Calculated properties

Compound  Symmetry  Theory  Remark  Result  experiment
CaZn2Ga2N4  Cm  PET-OMat-S (machine-learned potential)  -  G_VRH 48.16 GPa; E_Hill 127.4 GPa; polycrystalline Poisson's ratio ν (Hill average) 0.322; polycrystalline longitudinal sound velocity 5.856 km/s; transverse elastic wave velocity in the polycrystal 2.998 km/s; Debye temperature ΘD from the average sound velocity 429.6 K  -
KHBr2  R-3m  PET-OMat-S (machine-learned potential)  -  G_VRH 1.78 GPa; E_Hill 5.04 GPa; C11 11.04 GPa; C12 7.24 GPa; C13 8.18 GPa; C33 19.04 GPa  -
Ga2Al5As4Sb3  R3m  MACE-MPA-0 (machine-learned potential)  -  G_VRH 27.83 GPa; E_Hill 72.48 GPa; C11 103.6 GPa; C12 40.63 GPa; C13 35.96 GPa; C33 118.0 GPa  -
TaRuNiAl  P4mm  MACE-MPA-0 (machine-learned potential)  doubtful: it relaxed to a cell whose proportions differ from the given one's by over 8%  G_VRH 76.37 GPa; E_Hill 203.8 GPa; C11 292.1 GPa; C12 163.9 GPa; C13 168.4 GPa; C33 263.2 GPa  -
Li2BaBiP  I4mm  PET-MAD-S 1.6 (machine-learned potential)  -  G_VRH 30.73 GPa; E_Hill 71.79 GPa; C11 83.55 GPa; C12 13.95 GPa; C13 18.04 GPa; C33 59.80 GPa  -
CsLiTe  P-6m2  PBEsol+D3(BJ)  -  G_VRH 13.80 GPa; E_Hill 34.23 GPa; C11 42.35 GPa; C12 16.41 GPa; C13 11.17 GPa  -
Y2SeS  R3m  MACE-MPA-0 (machine-learned potential)  -  G_VRH 49.22 GPa; E_Hill 123.1 GPa; C11 137.0 GPa; C12 45.08 GPa; C13 58.77 GPa; C33 144.3 GPa  -
LiZrRhPb  F-43m  BLYP  -  G_VRH 39.24 GPa; E_Hill 104.0 GPa; C11 132.5 GPa; C12 82.43 GPa; C44 53.01 GPa  -
Mg4IrRhGe2  P-6m2  MACE-MPA-0 (machine-learned potential)  -  G_VRH 48.65 GPa; E_Hill 124.6 GPa; C11 170.7 GPa; C12 95.01 GPa; C13 40.99 GPa; C33 164.0 GPa  -
MnRhF6  R-3  PET-OMat-S (machine-learned potential)  not the ground state  G_VRH 21.15 GPa; E_Hill 47.34 GPa; C11 41.83 GPa; C12 -5.04 GPa; C13 17.67 GPa; C33 63.14 GPa  -
PdAuCu2  R3m  PET-OMat-S (machine-learned potential)  -  G_VRH 40.26 GPa; E_Hill 110.6 GPa; C11 212.8 GPa; C12 120.3 GPa; C13 105.5 GPa; C33 220.5 GPa  -
chalcopyrite AgAlSe2  I-42d  r²SCAN  -  G_VRH 17.73 GPa; E_Hill 48.40 GPa; C11 78.93 GPa; C12 51.37 GPa; C13 51.97 GPa; C33 69.89 GPa  -
Sr2CaO2ClBr  I4mm  GGA-PBEsol  -  G_VRH 26.95 GPa; E_Hill 69.80 GPa; C11 136.0 GPa; C12 45.10 GPa; C13 22.48 GPa  -
ilmenite-type CaPbO3  R-3  MACE-MPA-0+D3(BJ) (machine-learned potential)  -  G_VRH 45.93 GPa; E_Hill 121.5 GPa; C11 207.8 GPa; C12 116.4 GPa; C13 72.38 GPa; C33 134.0 GPa  -
reidite (ZrSiO4)  I41/a  PET-OMAD-S (machine-learned potential)  -  G_VRH 106.8 GPa; E_Hill 278.2 GPa; C11 427.6 GPa; C12 187.0 GPa; C13 147.9 GPa; C33 326.2 GPa  ZrSiO4 (zircon, I41/amd): shear modulus 108.92 GPa (single crystal, 298 K, Hill average from single-crystal elastic constants, ultrasonic pulse), Young's modulus 210 GPa (ceramic, sintered, 5-15% porosity)
CaSO4  I41/amd  GGA-PBEsol  -  G_VRH 34.40 GPa; E_Hill 90.01 GPa; C11 142.2 GPa; C12 13.76 GPa; C13 51.21 GPa  CaSO4 (anhydrite, Cmcm): shear modulus 29.3 GPa (298 K, Voigt-Reuss-Hill average), Young's modulus 87 GPa